First-principles data

compound, space group, system, method, remark, result
tetragonal Hf5C4N(001) surface, "I4/m, #87", t_film = 6.9 Å, DFT-PBEsol, -, calculated bandgap energy 0.0 eV
trigonal Li2RuBr6, "P-31m, #162", "freestanding sheet, 2-layer slab", HSE06+D3(BJ), doubtful, calculated bandgap energy 1.4 eV
monoclinic Cs2Al2P2S(010) surface, "C2/m, #12", t_film = 7.9 Å, DFT-HSE06, -, γ_surf 0.4 J/m2
triclinic In2SiO5, "P-1, #2", "neutral oxygen vacancy (site 9 of 10), 32-site supercell, all Δμ = 0 relative to the elemental phases", r²SCAN+D3(BJ)-ATM, -, E_form 5.5 eV